Computed values

compound & space group & theory & result \\
\hline
PbTe2 & Pnnm & r2SCAN+rVV10 & hole effective mass along b 0.22 m0; hole effective mass along the c axis 1.1 m0; effective hole mass parallel to a 1.2 m0 \\
Ce2 Na1 Rb3 Se6 & C2/m & r2SCAN+rVV10 & hole effective mass along b 2.2 m0; hole effective mass m$_h$* at 4° from [100] 2.2 m0; effective hole mass along a direction tilted 4° from the normal to the a–b plane 11 m0 \\
BaMo3O10 & P21/c & r2SCAN meta-GGA & hole eff. mass (2° from c) 7.8 m0; hole effective mass along b 27 m0; effective hole mass along a direction tilted 2° from the normal to the b–c plane 35 m0 \\
K1 O4 S1 Tl1 & P2$_1$/m & r2SCAN meta-GGA & hole effective mass at 8° from [101] 4.8 m0; hole effective mass at 12° from [10$\bar{1}$] 7.0 m0; hole effective mass along b 8.6 m0 \\
Am1 O7 Si2 V1 & C2 & r2SCAN+U & hole effective mass at 24° from [101] 6.8 m0; hole effective mass along b 9.9 m0; hole effective mass at 3° from [10$\bar{1}$] 12 m0 \\
Mn1 Se6 Tl2 Zr2 & C2/m & r2SCAN+rVV10 & hole effective mass at 8° from [101] 0.26 m0; hole effective mass at 19° from [10$\bar{1}$] 1.7 m0; hole effective mass along b 2.2 m0 \\
Bi1 Cu1 S3 Sr1 & Cmcm & r2SCAN meta-GGA & effective hole mass parallel to a 2.4 m0; hole effective mass along the c axis 2.9 m0; hole effective mass along b 3.7 m0 \\
Cu2 Ra1 S2 & I4/mmm & r2SCAN meta-GGA & m$_h$* (ab plane) 0.96 m0; hole effective mass along the c axis 6.3 m0 \\